First-principles data

Formula & Symmetry & Theory & Remark & LaTaO$_{4}$–ScTaO$_{4}$ mixing energy (Cmc21 endmembers as reference) [meV atom⁻¹] \\
\hline
LaScTa2O8 & Cm & revPBE & doubtful: it includes the strain energy of another functional's geometry & 6.942 \\